Compound, Symmetry, Method, Remark, Energy relative to the Pmmm order [meV/atom]
orthorhombic Ta₂CN, Pmmn, DFT-PBEsol, doubtful: it includes the strain energy of another functional's geometry, 9.867
Mg3CdF8, Cmcm, DFT-PBE, -, -18.91